With r2SCAN+rVV10, we obtain for C₂₄H₂₄MnN₆O₁₀ (P1̄) a fully spin-polarised energy range at the top of the valence band of 1.88 eV and a spin splitting between the conduction band edges of 0.10 eV.
With r2SCAN shifted to the HSE06 gap, we obtain for AgIrF₆ (R3̄) a calculated energy difference ΔE (absorption onset minus band gap) of 0.02 eV, a lowest photon energy with direct absorption coefficient α_dir ≥ 10 μm⁻¹ of 1.43 eV, a direct absorption coefficient at 589 nm of 43 per μm and an ideal solar cell efficiency η (thickness L = 0.5 μm, direct absorption) of 32.2 %.
Calculations on CsCrO₃F (Cc) with r²SCAN yield an electron effective mass of 14.00 m₀.
With r2SCAN+rVV10, we obtain for SnBS₃ (P2₁/c) an average QTAIM atomic volume of Sn of 25.7 Å3, an average QTAIM atomic volume of B of 3.5 Å3 and an average QTAIM atomic volume of S of 25.2 Å3.